compound; system; theory; remark; ¹⁷O quadrupolar coupling constant C_Q [MHz]
amorphous InGaZnO4; O atom (bonded to 2 In and 1 Ga at 1.90 to 2.12 Å), undefected host, quenched structure no. 4; HSE06 on r²SCAN geometries; "such values missed their lab check; a learned potential made the glass"; 5.53